1. Si: silicon with 1 C, 2 O and 2 H added, structure 9ace20: PBEsol relative energy (starting structure = 0) -0.43 eV